[r2SCAN meta-GGA] TaAl3 (I4/mmm), D022 structure, in tension along [100], other stresses relaxed: stiffness of the softest long-wavelength acoustic wave (at 10% tensile strain) = 47.1 GPa, stiffness of the softest long-wavelength acoustic wave (at 12.5% tensile strain) = 27.3 GPa